{"formula": "Zn2SeTe", "sg": "R3m, #160", "xc": "LDA", "volume [Å³ per atom]": 24.6}
{"formula": "MgCd2ZnTe4", "sg": "Pm, #6", "case": "at 6 GPa", "xc": "r²SCAN", "volume [Å³ per atom]": 29.6}
{"formula": "SnGe9", "sg": "R3m, #160", "xc": "LDA", "volume [Å³ per atom]": 23.4}
{"formula": "Cd2TiGeO6", "sg": "R3, #146", "case": "+1% biaxial strain in the (0001) plane", "xc": "PBE", "volume [Å³ per atom]": 12.2}